Calculated properties

With RPBE//rev-vdW-DF2, we obtain for adsorbed Ir(acac)(CO)$_{2}$ → adsorbed Ir(acac)(CO) + adsorbed CO on Ir(211) pre-covered by NH at 7.7 nm⁻² (1.82 nm² cell, acac: acetylacetonate) (remark: the barrier may be far too high, as the path may not begin at the reactant's lowest pose; the surface itself rearranges; the layer rearranges into a higher form than its reference, and a lower one may exist) an energy of the activated complex relative to the reactant in the gas phase of 1.54 eV and a transition-state energy relative to that on the clean surface, both referenced to the gas phase of 3.53 eV.

With RPBE//rev-vdW-DF2, we obtain for the reaction Ru(cymene)(chd)* → Ru(cymene)* + chd* on Ru(10-15) precovered with 5.9 CO per nm² (1.69 nm² cell, chd: 1,3-cyclohexadiene, cymene: p-cymene) (remark: any barrier to entering the layer is left out) an energy of the activated complex relative to the reactant in the gas phase of 1.67 eV.

Calculations on the reaction Si3H8* → SiH3SiHSiH3* + H* on Co/Si-terminated CoSi(100) precovered with 3.4 CO per nm² (1.17 nm² cell) with RPBE//rev-vdW-DF2 (remark: the barrier may be too low, as DFT didn't follow the whole path; the top lies below the separated reactants or products) yield an energy of the activated complex relative to the reactant in the gas phase of -1.00 eV.

With r²SCAN+rVV10//rev-vdW-DF2, we obtain for the reaction SiH3Cl* → SiH2Cl* + H* on Si-terminated tetragonal WSi2(112) precovered with 18.5 W per nm² (1.24 nm² cell) (remark: the same calculation in rev-vdW-DF2 missed its lab check on clean surfaces' barriers; the surface itself rearranges; the layer rearranges into a higher form than its reference, and a lower one may exist; the layer is metastable; only an estimate, as no saddle converged; a reactant or product has no intact minimum) an energy of the activated complex relative to the reactant in the gas phase of -2.88 eV.